DFT results

Compound & Space group & Case & Theory & Remark & D(E) averaged from about 0.2 eV below to about 0.2 eV above E$_F$ [states/eV per atom] & Spin polarization around the Fermi energy [%] & Largest local magnetic moment (spin contribution) [Bohr magnetons] \\
\hline
FePt2 & I41/amd & (001) surface, 17.2 Å film & DFT-HSE06 & doubtful: the cells may be in different spin or electronic states, so their differences needn't come from the stated change & 0.350 & -22.20 & 3.786 \\